DFT results

We ran HSE06 on r2SCAN geometries on S-doped BAs (F-43m, 5.7×10²⁰ cm⁻³, 1.56% of As sites substituted) (neutral dopants in a periodic supercell, undoped r2SCAN lattice parameters, without SOC) (remark: not checked against measurements) and found that its Fermi level above the conduction band edge (undoped host with as many electrons in rigid bands) is 0.205 eV and its density of states at the Fermi level (undoped host with as many electrons in rigid bands) is 4.5e+21 per eV per cm³.
When Cl on an interstitial site at the 90° Lomer dislocation in cubic germanium (space group Fd-3m, #227) (Burgers vector 1/2⟨110⟩, line along ⟨110⟩, glide plane (001), core structure: 5/7 ring, one defect per 16.1 Å of line) is calculated with HSE06 on r2SCAN geometries (remark: not checked against measurements; an electronic state is unsure; the crystal between the cell's cores is strongly sheared), the most stable charge state (at the core, Fermi level 12% of the way up the gap) is 1 e and the most stable charge state (in the bulk, Fermi level 12% of the way up the gap) is 1 e.